First-principles data

r²SCAN gives rhombohedral AlCrO3 in No. 161 a crystal density of 4.63 g cm⁻³, a formation energy with respect to competing phases of 25 meV/atom and an E_coh of 5.97 eV per atom. r²SCAN predicts that trigonal GaSiCN in No. 156 has a crystal density of 4.77 g cm⁻³ and an E_coh of 5.47 eV per atom.